SrCaBi (space group No. 139) was studied in r²SCAN, where its mass per unit volume equals 5.13 g/cm3, its decomposition energy ΔE_d (compound minus competing phases) equals 98 meV atom⁻¹, its cohesive energy of the solid equals 2.91 eV/atom and its density of states at the Fermi level equals 0.37 per eV per atom.